- α-beryllium oxide, boron at the beryllium position, charge +1: HSE06 distance from B to O (the 4 nearest O) 1.51 Å, stretching force constant between B and O (the 4 nearest O) 7.9 eV/Å²